Al3 Pt2(10-10) surface [P-3m1], 14.6 Å film by PBEsol -> mean distance to the closest neighbouring atom 2.490 angstrom, slab thickness d between the centres of the outermost atoms 13.12 angstrom, shortest interatomic contact 2.440 angstrom
ordered Mg0.5Zn0.5Se [P6_3mc] by PBE -> cell volume per atom 25.3 Å3/atom
Al1 Ga2 N1 P2(100) surface [Imm2], 3.6 Å film by PBE -> ionization potential 5.24 eV
Ga1 P1, (11-20)-oriented slab, about 8 Å thick, with N for the outermost P by HSE06@PBE -> ionization potential 5.77 eV
C1 Ge2 Si1 [Pmn2_1], neutral point defect H_i, 32-atom cell by PBEsol -> density of states N(E) averaged over approximately EF ± 0.4 eV 0.249 states/eV per atom
wurtzite CuCl(11-20) surface, 5.7 Å film by PBE -> ionization potential 5.54 eV
ferroelectric LiNbO3 [R3c], (11-20) surface, 5.1 Å film by PBE -> electron affinity (EA) 2.81 eV [lab value: LiNbO3 (R3c): electron affinity = 1.5 eV]
Au1 Ga1, (001)-oriented slab, about 13 Å thick, with Sn for the outermost Ga by LDA -> density of states N(E) averaged over approximately EF ± 0.2 eV 0.420 states/eV per atom
S1 Sn1 Te1 [P3m1], isolated sheet, 5 layers by PBEsol+D3 -> density of states N(E) averaged over approximately EF ± 0.2 eV 0.327 states/eV per atom
Ge2 N4 Si1(010) surface [P2_1/m], 6.0 Å film by MACE-MPA-0 (machine-learned potential) -> surface energy 1.92 J/m^2
Ga4 N3 P1 [P-43m] by LDA -> cell volume per atom 13.1 Å3/atom
FeB-type TiSi [Pnma], (010) surface, 5.4 Å film by PBE -> density of states N(E) averaged over approximately EF ± 0.2 eV 0.614 states/eV per atom
O3 Sc2, (0001)-oriented slab, about 7 Å thick by HSE03 -> ionization potential 9.37 eV
NiAs-type TiS(10-10) surface, 8.5 Å film by r²SCAN -> WF 3.89 eV
S2 Sn1 [Fd-3m] by SevenNet-l3i5 (machine-learned potential) -> bulk elastic modulus 36 GPa [lab value: S2 Sn1 (berndtite, P-3m1): bulk modulus = 29 GPa (single crystal, isothermal, linear P-V fit to 5 GPa, static compression)]
Al2 In1 N4 Y1 [Pmmm] by r²SCAN (remark: doubtful: the cell and its end members may not have kept one structure) -> energy relative to the composition-weighted average of Y3InN4 and Al3InN4 in their Pmmm forms 288.2 meV per atom